{"compound": "ZnBeS2", "space_group": "Pmc21", "system": "holes", "method": "r2SCAN with spin–orbit coupling", "maximum PF/τ at 300 K [×10¹⁰ W/(m K² s)]": 6.2, "maximum PF/τ at 600 K [×10¹⁰ W/(m K² s)]": 23, "maximum PF/τ at 900 K [×10¹⁰ W/(m K² s)]": 46}
{"compound": "RbInTe2", "space_group": "I4/mcm", "system": "hole-type charge carriers", "method": "HSE06 with spin–orbit coupling", "highest power factor normalised by the relaxation time at 300 K with a Seebeck coefficient of magnitude no less than 100 microvolts per K [×10¹⁰ W/(m K² s)]": 7.6}
{"compound": "Ba3Sc2O5S", "space_group": "P4/mmm", "system": "electron transport", "method": "HSE06 with spin–orbit coupling", "maximum PF/τ at 300 K [×10¹⁰ W/(m K² s)]": 4.4, "maximum PF/τ at 600 K [×10¹⁰ W/(m K² s)]": 15, "maximum PF/τ at 900 K [×10¹⁰ W/(m K² s)]": 26}
{"compound": "Cu2WS4", "space_group": "P-42m", "system": "holes", "method": "r2SCAN with spin–orbit coupling", "maximum PF/τ at 300 K [×10¹⁰ W/(m K² s)]": 18, "maximum PF/τ at 600 K [×10¹⁰ W/(m K² s)]": 41, "maximum PF/τ at 900 K [×10¹⁰ W/(m K² s)]": 56}
{"compound": "CaBi2SnO6", "space_group": "R3", "system": "hole-type charge carriers", "method": "HSE06 with spin–orbit coupling", "remark": "The holes are so heavy that they may hop rather than move in bands, which the calculation assumes", "maximum PF/τ at 300 K [×10¹⁰ W/(m K² s)]": 9.3, "maximum PF/τ at 600 K [×10¹⁰ W/(m K² s)]": 8.8, "maximum PF/τ at 900 K [×10¹⁰ W/(m K² s)]": 9.9}
{"compound": "LiErS2", "space_group": "R-3m", "system": "hole-type charge carriers", "method": "r2SCAN with spin–orbit coupling", "maximum PF/τ at 300 K [×10¹⁰ W/(m K² s)]": 9.4, "maximum PF/τ at 600 K [×10¹⁰ W/(m K² s)]": 29, "maximum PF/τ at 900 K [×10¹⁰ W/(m K² s)]": 54}
{"compound": "α-GaGeTe", "system": "hole-type charge carriers", "method": "HSE06 with spin–orbit coupling", "maximum PF/τ at 300 K [×10¹⁰ W/(m K² s)]": 2.9, "maximum PF/τ at 600 K [×10¹⁰ W/(m K² s)]": 7.8, "maximum PF/τ at 900 K [×10¹⁰ W/(m K² s)]": 14}
{"compound": "Sr2InTaO6", "space_group": "Fm-3m", "system": "electron transport", "method": "HSE06 with spin–orbit coupling", "maximum PF/τ at 300 K [×10¹⁰ W/(m K² s)]": 17, "maximum PF/τ at 600 K [×10¹⁰ W/(m K² s)]": 37, "maximum PF/τ at 900 K [×10¹⁰ W/(m K² s)]": 47}
{"compound": "LiNO3", "space_group": "R-3c", "system": "hole-type charge carriers", "method": "HSE06 with spin–orbit coupling", "maximum PF/τ at 300 K [×10¹⁰ W/(m K² s)]": 44, "maximum PF/τ at 600 K [×10¹⁰ W/(m K² s)]": 55, "maximum PF/τ at 900 K [×10¹⁰ W/(m K² s)]": 57}
{"compound": "ScNbCo2Bi2", "space_group": "Pmn2_1", "system": "hole-type charge carriers", "method": "r2SCAN with spin–orbit coupling", "remark": "The undoped crystal's own electrons and holes change the coefficient by 10 μV/K or more up to 10¹⁹ per cm³ at 900 K, and the second set's often at heavier doping and lower temperature too. Those values hang on the gap, and on giving electrons and holes the same relaxation time. HSE06 gives these bands a gap of 1.01 eV", "maximum PF/τ at 300 K [×10¹⁰ W/(m K² s)]": 6.3, "maximum PF/τ at 600 K [×10¹⁰ W/(m K² s)]": 18, "maximum PF/τ at 900 K [×10¹⁰ W/(m K² s)]": 31}
{"compound": "Hf3ZrO8", "space_group": "I-42m", "system": "electron transport", "method": "HSE06 with spin–orbit coupling", "maximum PF/τ at 300 K [×10¹⁰ W/(m K² s)]": 15, "maximum PF/τ at 600 K [×10¹⁰ W/(m K² s)]": 31, "maximum PF/τ at 900 K [×10¹⁰ W/(m K² s)]": 38}
{"compound": "Ga2Te5", "space_group": "Cc", "system": "electron transport", "method": "r2SCAN with spin–orbit coupling", "remark": "The undoped crystal's own electrons and holes change the coefficient by 10 μV/K or more up to 10¹⁹ per cm³ at 900 K, and the second set's often at heavier doping and lower temperature too. Those values hang on the gap, and on giving electrons and holes the same relaxation time. r2SCAN usually makes a gap too narrow. HSE06 gives these bands a gap of 1.11 eV", "maximum PF/τ at 300 K [×10¹⁰ W/(m K² s)]": 16, "maximum PF/τ at 600 K [×10¹⁰ W/(m K² s)]": 26, "maximum PF/τ at 900 K [×10¹⁰ W/(m K² s)]": 32}